| Formula | System | Theory | Remark | ν̃_harm of the band's lowest-wavenumber component [1/cm] | Harmonic wavenumber of the highest mode in the band [1/cm] |
|---|---|---|---|---|---|
| OH-terminated α-cristobalite SiO2(101) with 4.9 single Si-OH groups per nm² | band of the bend of CH bonded to two C and O (2 modes per cell) at the reacting site after the step O-HfCl3* + iPrOH → O-HfCl2(OiPr)* + HCl (earlier: HfCl4 binds at O-H and loses Cl as HCl), simulation cell of 1.6 nm² | r2SCAN+rVV10 | such values missed their lab check in r2SCAN+rVV10; the product may have lower forms | 1349 | 1358 |